| Compound | Symmetry | Theory | Remark | ΔE_f [eV/atom] |
|---|---|---|---|---|
| AlSnO3 | #162 | SevenNet-0 (machine-learned potential) | - | -2.17 |
| YSeF | C2/m | DFT (PBEsol) | doubtful: it includes the strain energy of another functional's geometry | -2.85 |
| InGa6P5As2 | #160 | vdW-DF-C09 | doubtful: it includes the strain energy of another functional's geometry | -0.30 |
| Pb2CdSSe2 | #107 | HSE06 hybrid DFT | doubtful: it includes the strain energy of another functional's geometry | -0.57 |